Computed values

Crystal & Space group & System & Theory & Result \\
\hline
TaCo$_{2}$Ni & - & film with its surfaces parallel to the (0001) planes, approximately 12 Å thick, indexed in the ordered unit cell, with Cu on the outermost Co sites & DFT-PBEsol & N(E) within ~0.2 eV of E$_{F}$ 0.678 states/eV per atom \\
HfTi3C2N2 & P4mm & (110) surface, 10.9 Å film & MS1 & N(E) within ~0.2 eV of E$_{F}$ 0.259 states/eV per atom \\
La$_{2}$IrPd & Fm$\bar{3}$m, No. 225 & - & DFT-r2SCAN & N(E) within ~0.2 eV of E$_{F}$ 0.575 states/eV per atom; average electron speed at the Fermi level 5.806 10⁵ m/s \\
Zr4NiGa & I422 & (100) surface, 10.0 Å film & DFT-PBEsol & N(E) within ~0.2 eV of E$_{F}$ 1.241 states/eV per atom \\